[r2SCAN] WMnRh6 [P4/mmm]: DOS within ~0.4 eV of E_F = 0.786 states/eV per atom, spin polarisation near the Fermi level = 18.72 %, largest single-site spin moment (m_max) = 3.887 μ_B
[PBEsol] HfPdCuIn [F-43m]: compression modulus = 151 GPa
[PET-MAD-S 1.6+D3(BJ) (machine-learned potential)] HgPF6Br [P1] (remark: without LO-TO splitting): highest optical phonon frequency at Γ = 852 cm-1
[N12] Fe2Sn13 [P-1], (100) surface, t_film = 13.6 Å: DOS within ~0.2 eV of E_F = 0.498 states/eV per atom